First-principles data

Within PBEsol, the (110) surface of tetragonal La4AgIn (P4/mmm, tetragonal) (film 8.3 angstroms in thickness) is found to have a surface energy of 0.8 J m-2.